DFT results

PZT 50/50 (Pb₂ZrTiO₆) (space group R3m), manganese substitutional on titanium (MnTi) | r²SCAN with HSE06 band edges (remark: less sure for a partly filled d or f shell; the host's gap is unsure; this method missed its lab check) | transition level above valence band (-1/-2): 2.48 eV | transition level below conduction band (-1/-2): 1.39 eV
zircon (ZrSiO₄), ruthenium substitutional on silicon (RuSi) | DFT-HSE06 (remark: less sure for a partly filled d or f shell; a charge may not be stable; the carriers may be the host's own; the host's gap may be too narrow) | transition level above valence band (-3/-4): 6.25 eV | transition level below conduction band (-3/-4): 0.21 eV
Cl on S's site beside Cl on S's site in the same plane in free-standing monolayer 2H-MoS2 | DFT-HSE06 (remark: such values missed their lab check) | transition level above valence band (+2/+1): 0.30 eV | transition level below conduction band (+2/+1): 1.92 eV | transition level relative to the vacuum level (+2/+1): -6.08 eV | transition level above valence band (+1/0): 1.22 eV | transition level below conduction band (+1/0): 1.00 eV | transition level relative to the vacuum level (+1/0): -5.15 eV
monoclinic hafnia, sulfur–niobium defect pair (SO–NbHf), in its lowest form at each charge | DD-r²SCAN (remark: its two charges lie on unlike sites or axes; not checked against measurements) | transition level above valence band (+1/0): 4.03 eV | pressure coefficient of the transition level's height above the valence band (+1/0): 19 meV/GPa | pressure coefficient of the transition level's depth below the conduction band (+1/0): -11 meV/GPa